Simulation summary

| crystal | symmetry | functional | PBEsol-calculated K_Reuss at 300 K [GPa] |
|---|---|---|---|
| monoclinic WO2 (tungsten dioxide) | P2_1 | PBEsol, Reuss's bound at 300 K | 234 |